Computed values

Task: estimate the DFT-HSE06 result for the hydrogen-yttrium pair (H_{i}–Y_{Hf}) in monoclinic hafnium oxide (charge -1, spin 1/2, about C1 symmetry, nucleus: Hf with 7 O at 2.05 to 2.24 Å, 3.54 Å from the atom with the most spin) (remark: this charge is never the stable one).
Answer: net spin within the atom's Voronoi cell 0.011 electrons and d contribution to the site's PAW-sphere spin magnetisation 0.010 electrons